Computed values

When the aqueous reaction HF + Hf(OH)3(NHHf(OH)3) → Hf(OH)3(NH2) + HfF(OH)3 (undissociated molecules at 1 mol/L in pure water, no explicit solvent) is calculated with ωB97M-V/C-PCM//B3LYP-D4 (remark: checked against only a few measurements), the ΔrG(25 °C) is -88.2 kJ/mol.
We ran r2SCAN+rVV10 on (111)-oriented bixbyite In₂O₃ with 10.1 oxygen atoms per nm² of its clean surface exchanged for fluorine at 2 F per O (1.78 nm² cell) (remark: a rebuilt layer, which a real surface needn't reach) and found that its valence band edge of the top half of the slab, referenced to the vacuum level is -8.45 eV and its E_CBM − E_vac for the slab's top half is -6.25 eV.
We ran GGA-PBEsol on polar orthorhombic Hf₀.₅Zr₀.₅O₂ (space group 29) with cation-site La at 6.25% and compensating O vacancies on 1.56% of the O sublattice ((001) film at +1% biaxial strain, one quasi-random Hf15Zr15La2O63 cell) (remark: not checked against measurements) and found that its one third of the trace of the static dielectric tensor at fixed strain is 26.3, its low-frequency dielectric constant along the growth direction at constant strain is 27.3, its ⟨ε∞⟩ is 5.28, its εa at fixed strain (static, long axis) is 23.0, its clamped static relative permittivity along b is 28.6 and its polar-axis (c) static dielectric constant, strain-clamped is 27.3.
When the reaction [C4H10O3P]* + Mo(cht)(CO)3 → [C4H10O3P]Mo(cht)(CO)2* + CO (Mo(cht)(CO)3 = tricarbonyl(cycloheptatriene)molybdenum) at a full inhibitor layer of butylphosphonic acid (bound by BuPO3H2 → PC4H10O3* + ½ H2; 5.9 per nm²) on clean Mo(110) surface (1.54 nm² cell, gas at 10 Pa) is calculated with transition-state theory on optB88-vdW//r2SCAN+rVV10 (remark: not checked against measurements; from a constrained structure, not a true saddle; the final products' energy is unknown; with estimated vibrations), the log10 of the net rate per site in s⁻¹ at 150 °C, ignoring competing reactions is -79.8, the log10 of the net rate per site in s⁻¹ at 250 °C, ignoring competing reactions is -65.4 and the log10 of the net rate per site in s⁻¹ at 350 °C, ignoring competing reactions is -55.6.
We ran rev-vdW-DF2//r2SCAN+rVV10 on the reaction O-H* + MoO2Cl2 → O-MoO2Cl* + HCl at a full inhibitor layer of butanethiol (bound by BuSH + OH* → C4H9S* + H2O; 3.3 per nm²), less one molecule per cell, on OH-terminated amorphous HfO₂ (6.7 OH nm⁻²) (1.19 nm² cell) (remark: not checked against measurements; one patch of a glass that a learned potential made) and found that its transition-state level, with the zero of energy at the separated reactants is -0.46 eV, its transition-state energy relative to the adsorbed state is 0.53 eV, its change in transition-state energy on inhibition, inhibited minus uninhibited, most favourable site on each surface is 0.34 eV, its ΔE, separated reactants → adsorbed products is -0.75 eV and its ΔEr for non-interacting reactants going to non-interacting products is -0.37 eV.
We ran HSE06-D3(BJ)//r2SCAN+rVV10 on the reaction [C4H6O2]H* + RuO4 → [C4H6O2]ORuO2(OH)* at a full inhibitor layer of butanoic acid (bound by nPrCOOH + NH2* → C4H7O2* + NH3; 4.3 per nm²), less one molecule per cell, on amorphous Si3N4 with 4.3 NH2 and 4.3 NH per nm² (1.16 nm² cell) (remark: not checked against measurements; its edge-sharing tetrahedra may be unusually reactive; one patch of a glass that a learned potential made; the slab has a lower form) and found that its ΔE, separated reactants → adsorbed products is -1.78 eV.
When the aqueous-phase attack of the HF₂⁻ ion that cleaves the Si–N bond of Si(NH₂)₃-N(SiH₃)₂ (a cluster representing silicon nitride) (3 further explicit waters, etchant at 1 mol/L, associative path) is calculated with ωB97M-V/SMD//B3LYP-D4 (remark: this method missed its lab check; probably overstates the barrier, as another protonated group would leave first; ωB97M-V's Si-N barriers are far below those from measured etch rates), the gas-phase electronic term ΔE‡_gas of the Gibbs energy of activation at 25 °C is 61.0 kJ/mol, the implicit solvation contribution to the free energy barrier at 25 °C is 37.8 kJ/mol, the zero-point energy contribution to the Gibbs free energy of activation at 25 °C is -10.3 kJ/mol, the thermal enthalpy correction to ΔG‡ (excluding ZPE) at 25 °C is 0.7 kJ/mol and the entropic contribution (−TΔS‡) to the Gibbs free energy of activation at 25 °C is -2.7 kJ/mol.
When Au substituting for Si in alpha-quartz SiO₂ (P3₂21, no. 154) (charge 0, spin 1/2, about C1 symmetry, nucleus: O with 1 Si at 1.65 Å and 1 Au at 1.88 Å, with the most spin) is calculated with PBEsol on HSE06 geometries, the ¹⁷O hyperfine coupling (Axx + Ayy + Azz)/3 is -6.75 MHz, the ¹⁷O anisotropic HFCC A_aniso (A∥ = A_iso + 2A_aniso) is -44.9 MHz and the Voronoi spin population of the atom is 0.274 electrons.
When the reaction CH2CH* → CH2C* + H* on N-terminated ε-TaN(10-11) is calculated with RPBE//rev-vdW-DF2, the reaction barrier measured from the adsorbed reactant is 0.83 eV.
When the dissociation of Rh(hfac)(CO)* into Rh(CO)* and hfac* on Rh(211) (hfac: hexafluoroacetylacetonate) is calculated with harmonic transition-state theory on r2SCAN+rVV10//rev-vdW-DF2 (remark: the same calculation in rev-vdW-DF2 missed its lab check on barriers; the slab's lower magnetic state isn't used), the log10 of the rate constant of the forward reaction in s⁻¹ at 200 °C is 4.2, the log10 of the rate constant of the forward reaction in s⁻¹ at 300 °C is 5.6, the log10 of the rate constant of the forward reaction in s⁻¹ at 400 °C is 6.6 and the log10 of the reverse rate constant in s⁻¹ at 300 °C, per site at unit coverages is 4.6.
We ran rev-vdW-DF2 on the band of the Si-B stretch of BH2 bonded to two Si (mixed with the wag of BH2 bonded to two Si; motion of the slab's own bonds; the higher in wavenumber of 2 such; one mode per cell) at the reacting site after the step BH3(g) + H* → BH2* + H2(g) (at a surface Si atom) on H-terminated Si(001)-(2×1) (2.4 nm² cell) (remark: not checked against measurements; the product may have lower forms) and found that its absolute IR intensity A per cell (E-field perpendicular to the surface) is 0.9 km/mol.
When the removal of one fluorine atom from an isolated CF₃ molecule to leave CF₂ is calculated with B2GP-PLYP-D3(BJ)//ωB97X-D3(BJ) (remark: not checked against measurements), the dissociation energy at 0 K is 3.67 eV.
When the fragmentation of adsorbed Al(CH₃O)(CH₃)₂ into Al(CH₃)₂ and CH₃O adspecies on Al-terminated Al₃Ta(110) is calculated with optB88-vdW//rev-vdW-DF2 (remark: this method puts whole depositions too far uphill), the reaction energy for separately adsorbed reactants and products is 0.58 eV.
We ran scalar-relativistic r2SCAN on a neutral Ca atom interacting with a neutral Ta atom in vacuum (lowest electronic state found) and found that its E(HOMO) at a distance of 2.2 Å is -3.16 eV and its E(HOMO) at a distance of 2.4 Å is -2.96 eV.
When F on O's site next to interstitial F in InGaZnO4 (P2/m) (Ga and Zn ordered in rows, charge +1, spin 1/2, on the O site with 2 Ga and 2 Zn at a mean 1.99 Å, about C1 symmetry, nucleus: F with 1 Ga at 1.91 Å and 2 Zn at 1.95 to 2.07 Å, part of the defect, 2.33 Å from the atom with the most spin) is calculated with PBEsol on HSE06 geometries (remark: in a test radical the isotropic part was over 25% off the all-electron value), the ¹⁹F isotropic hyperfine interaction A_iso is 3.10 MHz and the anisotropic ¹⁹F hyperfine constant b (A∥ = a + 2b) is 43.5 MHz.
We ran ωB97X-D3(BJ) on gaseous SnMe3Cl⁻ (doublet, anion of: chlorotrimethyltin) and found that its ZPE correction is 2.900 eV.